## Au self-diffusion along the Σ5 (001) twist grain boundary in fcc Au
RPBE results
remark: the same calculation in r2SCAN missed its lab check
Em of the Au vacancy along [310]: 0.08 eV
Em of the Au vacancy along [-130]: 0.06 eV